Simulation summary

HSE06 hybrid DFT run on Hf3SiC (Pm-3m, no. 221) finished: E_f = -0.38 eV atom⁻¹
RPA@r2SCAN run on CaSiO2S (P4mm, no. 99) finished: E_f = -2.48 eV atom⁻¹
SevenNet-0 (machine-learned potential) run on Rb4HClBr2 (P2/m) finished: E_f = -1.47 eV atom⁻¹
r2SCAN+SOC run on La2Y2PSbBi2 (P2/m, no. 10) finished: E_f = -1.38 eV atom⁻¹
r2SCAN meta-GGA run on Na3InI6 (R-3, no. 148) finished: E_f = -1.24 eV atom⁻¹
DFT-LDA run on ZrHgSe2 (R-3m, no. 166) (remark: doubtful: it includes the strain energy of another functional's geometry) finished: E_f = -0.90 eV atom⁻¹
BEEF-vdW run on ScHfSnN (P-6m2, no. 187) finished: E_f = -1.13 eV atom⁻¹
MACE-MPA-0 (machine-learned potential) run on Ni3Au3Ag2 (Fmm2, no. 42) finished: E_f = 0.17 eV atom⁻¹
SG4 run on Sc2ZrGa (P4/mmm, no. 123) finished: E_f = -0.35 eV atom⁻¹
DFT-LDA run on Cd3HgSTe3 (P3m1, no. 156) finished: E_f = -0.35 eV atom⁻¹
MACE-MPA-0 (machine-learned potential) run on CdZrGeO5 (C2/c, no. 15) finished: E_f = -2.30 eV atom⁻¹
TPSS run on Ag2B2S3Se (C2) finished: E_f = -0.16 eV atom⁻¹